## CsRb$_2$Tl$_3$Cl$_6$ in C2/m
r²SCAN+rVV10 results
V$_{zz}$(Cs): -2.97 ×10²¹ V/m²
EFG asymmetry parameter η at the Cs site: 0.09
Cs NQCC (absolute value): 0.247 MHz
max. NQR freq. (Cs): 0.053 MHz
V$_{zz}$(Rb): -1.27 ×10²¹ V/m²
EFG asymmetry parameter η at the Rb site: 0.15

## V$_4$IrGaC$_2$ in P$\bar{6}$m2
r2SCAN meta-GGA results
formation enthalpy: -0.61 eV per atom

## Sr$_3$Ag$_4$In$_7$ in C2/m
r2SCAN meta-GGA results
D(E$_F$): 0.43 per eV per atom

## Ba$_6$P$_3$Cl$_2$ in C2/m
r²SCAN+rVV10 shifted to the HSE06 gap results
calculated excess of the optical onset over the energy gap: 0.34 eV
direct-transition absorption onset at α = 10 × 10⁴ cm⁻¹: 1.92 eV
α$_{dir}$(589 nm): 17 per μm
ideal PCE at 0.5 μm absorber thickness (direct transitions only): 15.0 %

## Hf$_3$Cu$_4$Ge$_2$ in P$\bar{6}$2m
r2SCAN meta-GGA results
Ge NQCC (absolute value): 19.8 MHz
max. NQR freq. (Ge): 3.29 MHz

## BaGa$_2$Sb$_2$ in R$\bar{3}$m
r²SCAN+rVV10 results
reflectance at 450 nm: 45 %
reflectance at 550 nm: 45 %
reflectance at 633 nm: 46 %
reflectance at 650 nm: 46 %

## MnIrPtAl in I$\bar{4}$m2
r2SCAN meta-GGA results
interband part of Im ε(ω) at a photon energy of 0.5 eV: 4.9
interband part of Im ε(ω) at a photon energy of 0.75 eV: 9.8
interband part of Im ε(ω) at a photon energy of 1 eV: 44
interband part of Im ε(ω) at a photon energy of 1.25 eV: 55
interband part of Im ε(ω) at a photon energy of 1.5 eV: 29
interband part of Im ε(ω) at a photon energy of 2 eV: 33

## Tl$_2$ReF$_7$ in C2/c
r2SCAN meta-GGA results
electron effective mass m*: 15.00 m₀

## monoclinic Cr$_3$S$_4$
HSE06 hybrid DFT results
m*$_{DOS}$,h: 0.80 m₀
valence band effective density of states N$_v$ at 300 K: 1.8e+19 cm⁻³

## CsPd(SO$_4$)$_2$ in C2/m
r2SCAN meta-GGA results
hole eff. mass (b direction): 4.1 m₀
m$_h$* along a: 14 m₀

## Sr$_3$Ag$_3$In$_8$ in Immm
r2SCAN meta-GGA results
volume per atom: 25.9 Å^3/atom

## Ag$_8$BiTe$_6$ in R$\bar{3}$
r²SCAN+rVV10 results
Bader partial charge averaged over Ag sites: 0.12 e
Bader partial charge averaged over Bi sites: 0.81 e
Bader partial charge averaged over Te sites: -0.30 e

## RaPa$_2$S$_6$ in P$\bar{3}$1m
HSE06 hybrid DFT results
calculated lowest direct bandgap: 2.88 eV
calculated band gap including spin-orbit coupling: 2.69 eV
calculated min. direct gap (incl. SOC): 2.74 eV

## LiTiPdGa in F-43m
HSE06 hybrid DFT results
calculated energy band gap: 1.13 eV

## La$_2$MgBi in P4/mmm
r²SCAN+rVV10 results
modulus of elasticity in shear: 29.8 GPa
Young's modulus of elasticity: 73.6 GPa
transverse contraction ratio: 0.23
density: 6.74 g/cc
bulk modulus −V(∂P/∂V): 45.6 GPa
elastic anisotropy (universal index): 0.24

## cesium ruthenate(VI) in Pnma
r2SCAN meta-GGA results
total magnetic moment per atom: 0.00 μB/atom

## Sc$_5$ZrIr$_6$ in Immm
r2SCAN meta-GGA results
remark: elastically unstable
density: 12.1 g/cc

## NaZnMoF6 in P-31c
r²SCAN+U results
distance to the convex hull: 15 meV atom⁻¹
density: 4.12 g/cc

## Ta4GeB in P4/mcc
r2SCAN meta-GGA results
plasma frequency: 3.79 eV
Fermi velocity v$_F$ (rms): 4.90 ×10⁵ m/s
product of electrical resistivity ρ and carrier mean free path λ: 17.3 ×10⁻¹⁶ Ω m²
minimum plasma frequency: 3.05 eV
maximum plasma frequency: 4.95 eV
ρλ along the most favorable axis: 10.3 ×10⁻¹⁶ Ω m²

## Hf4FeBi2 in I4/mcm
r2SCAN meta-GGA results
total magnetic moment per atom: 0.20 μB/atom

## Ga$_2$SbOCl$_7$ in P2$_1$/m
HSE06 hybrid DFT results
calculated energy band gap: 5.00 eV

## Y4As3Te in Pmmm
r²SCAN+rVV10 results
avg. Bader vol. (Y): 15.9 Å3
avg. Bader vol. (As): 34.3 Å3
avg. Bader vol. (Te): 37.7 Å3

## SrPdAs in I4$_1$md
r2SCAN meta-GGA results
color coordinate L*: 71
colour parameter a*: -1
CIELAB yellow-blue coordinate b*: 11
CIELAB chroma C*: 11

## Rb$_2$Zn$_3$GeP$_4$ in C222
r2SCAN meta-GGA results
hole effective mass along [001]: 0.41 m₀
m$_h$* along a: 0.44 m₀
hole eff. mass (b direction): 12 m₀

## Cu$_8$SiS$_6$ in Pmn2$_1$
r²SCAN shifted to the HSE06 gap results
RI (long-wavelength limit): 2.88
high-frequency dielectric constant ε$_∞$: 8.32
refractive index at a wavelength of 589 nm: 3.24
optical birefringence (λ → ∞): 0.065
optical birefringence at 589 nm: 0.055
direct-transition absorption onset at α = 1 × 10⁴ cm⁻¹: 2.09 eV

## Pb$_3$SI$_3$Br in P2$_1$/m
r²SCAN+rVV10 shifted to the HSE06 gap results
RI (long-wavelength limit): 2.59
high-frequency dielectric constant ε$_∞$: 6.70
refractive index at a wavelength of 589 nm: 2.81
optical birefringence (λ → ∞): 0.089
optical birefringence at 589 nm: 0.116
direct-transition absorption onset at α = 1 × 10⁴ cm⁻¹: 2.96 eV

## InPu2Br6 in P-31m
r²SCAN+U results
saturation magnetization: 0.36 T

## La2(HPO3)3 in Pnma
r2SCAN meta-GGA results
avg. Bader vol. (La): 17.9 Å3
avg. Bader vol. (H): 9.3 Å3
avg. Bader vol. (P): 3.7 Å3
avg. Bader vol. (O): 15.4 Å3

## LiAgBr$_3$ in Cc
r²SCAN+rVV10 results
closest Ag–Br contact distance: 2.59 Å
closest Li–Br contact distance: 2.65 Å

## BiGaRh$_2$S$_6$ in P2$_1$/m
r²SCAN shifted to the HSE06 gap results
principal index of refraction at λ = 589 nm with vibration direction 7° from c: 4.01
refractive index at 589 nm nearly normal to the bc plane: 4.31
refractive index n along [010] at λ = 589 nm: 4.61

## cryolite-type Na$_3$CuF$_6$ in P2$_1$/c
r2SCAN meta-GGA results
formation enthalpy: -2.53 eV per atom

## NbCoCuGa in F$\bar{4}$3m
r2SCAN meta-GGA results
Bader partial charge averaged over Nb sites: 1.06 e
Bader partial charge averaged over Co sites: -0.67 e
Bader partial charge averaged over Cu sites: -0.36 e
Bader partial charge averaged over Ga sites: -0.03 e